{"formula": "ordered Ta0.6Nb0.4P", "sg": "Cm, No. 8", "xc": "MACE-MPA-0 (machine-learned potential)", "ΔEf [eV atom⁻¹]": -0.9}
{"formula": "Ba3WS6", "sg": "Fm-3m, No. 225", "case": "4.5 GPa", "xc": "PBE", "lattice constant a [angstrom]": 10.28, "density [g/cm3]": 4.826, "average nearest-neighbour interatomic distance [angstrom]": 2.646, "shortest W nearest-neighbour distance [angstrom]": 2.340, "largest W–ligand distance in the first coordination shell [angstrom]": 2.340, "volume strain εV [%]": -7.472}
{"formula": "Mg2Zn3O5", "sg": "Imm2", "case": "+1% biaxial strain in the (010) plane, other dimensions held", "xc": "PBEsol", "electron band mass [mₑ]": 0.23}
{"formula": "Co2NiSi6", "sg": "I4/mmm", "case": "-2% uniaxial strain along [100]", "xc": "r²SCAN", "electronic density of states near the Fermi level (within about 0.2 eV) [states/eV per atom]": 0.230, "strain energy per atom [meV per atom]": 3.708, "tension-positive uniaxial stress [GPa]": -4.513}
{"formula": "RuNiSi2", "sg": "P21", "case": "-0.8% biaxial strain in the (100) plane", "xc": "LDA", "wavenumber of the lowest-lying optical phonon at the Brillouin zone centre (negative if imaginary) [1/cm]": 142.6}
{"formula": "In2AlPSb2", "sg": "Cm", "xc": "SCAN", "remark": "doubtful: it includes the strain energy of another functional's geometry", "ΔEf [eV atom⁻¹]": -0.2}
{"formula": "Mn3Co4", "sg": "R-3m, No. 166", "xc": "PET-OMat-S (machine-learned potential)", "remark": "without LO-TO splitting", "highest optical phonon frequency at Γ [1/cm]": 304}
{"formula": "AuLi5Cl6", "sg": "R3, No. 146", "xc": "PBE0@PBE", "calculated bandgap energy [eV]": 4.7}